Simulation summary

the gas-phase reaction PbCl2 → PbCl + Cl
functional: ωB97M-V//PBE0-D3(BJ)
remark: spin-orbit coupling is treated only roughly
ΔH_diss(298 K) of the bond: 323.9 kJ mol⁻¹
free energy change ΔG for the reaction at 298 K, 1 bar: 290 kJ mol⁻¹
free energy change ΔG for the reaction at 500 K, 1 bar: 267 kJ mol⁻¹
free energy change ΔG for the reaction at 700 K, 1 bar: 244 kJ mol⁻¹

3C-SiC in F-43m, Y(C) center, Y relaxes away from the ideal site, net defect charge +3, phonon scattering by carriers not included
functional: PBEsol (partly with r²SCAN force constants) + T-matrix and Boltzmann transport
remark: the same calculation in r2SCAN missed its lab check on dopants that give free carriers; the defect's scattering is probably a little low; may not be converged in the phonon mesh; from a small supercell, whose images affect the defect strongly
phonon thermal conductivity at room temperature and a defect density of 1 × 10¹⁷ cm⁻³: 479 W/mK
lattice thermal conductivity κ_L (300 K, 1e18 defects/cm³): 452 W/mK
k_L (300 K, defect conc. 1e19 cm⁻³): 325 W/mK
κ_latt(300 K) at a defect concentration of 1×10²⁰ cm⁻³: 136 W/mK

MoSi2-type Hf2Cu in I4/mmm, r2SCAN structure
functional: LAK + Boltzmann transport with a constant mean free path
remark: not checked against measurements
transverse ordinary magnetoresistance Δρ/ρ_0 (three-axis mean, B × mean free path = 100 T·nm): 1.4 %
transverse ordinary magnetoresistance Δρ/ρ_0 (three-axis mean, B × mean free path = 1000 T·nm): 44 %
orbital LMR at B × MFP = 100 T nm (mean of three axes): 0.87 %
orbital LMR at B × MFP = 1000 T nm (mean of three axes): 15 %

reaction Ni(EtCp)2* + H* → Ni(EtCp)* + EtCpH* on Ni-terminated δ-Ni2Si(100) (axes b < a < c), EtCpH: 1-ethylcyclopentadiene
functional: RPBE//rev-vdW-DF2
remark: the path may rise further; only an estimate, as no saddle converged
E_TS − E_IS, with the reactants adsorbed separately as the initial state: 1.28 eV

dissociative attachment process e + MoF2Cl3 → F⁻ + MoFCl3 in the gas phase
functional: r²SCAN-D4//ωB97X-D3(BJ)
remark: not checked against measurements
minimum energy thermochemically required for the reaction at 0 K: 0.53 eV

cubic Dy2O3, Ta(i) center
functional: DD-RSH-CAM
remark: a lower state may be missing; an unsure finite-size correction; a charge may not be stable; this method missed its lab check on levels
zero-phonon line for hole capture in charge state +4: 3.66 eV
relaxation energy for hole capture in charge state +4: 1.19 eV
average phonon energy ⟨ħω⟩ for hole trapping at a defect of charge +4: 67 meV
lower-bound estimate of the Huang–Rhys parameter S for hole trapping in charge state +4: 17.7
classical barrier ΔE_b for non-radiative hole capture in the +4 charge state: 1.29 eV
E_em (radiative h⁺ capture, initial charge +4): 2.48 eV

Au_4 on single-layer WSe2, before reaction with the surface
functional: r²SCAN+rVV10
remark: this method missed its lab check
energy of the heaped or upright form less the flat-lying form: -0.88 eV

(100) face of Si0.5Ge0.5 with a dimer reconstruction of 2×1 periodicity and one chemisorbed hydrogen per dimer atom, recoil ejection of SiH from the surface, kick 25° from the outward normal at a random open azimuth to the group SiH as a whole, which has 3 Si-Ge bonds to the surface and whose Si lies 1.47 Å below the highest atom, 1.22 nm² cell at 0 K
functional: PBEsol on r²SCAN geometries
remark: not checked against measurements
neutral SiH removal energy at frozen geometry: 6.53 eV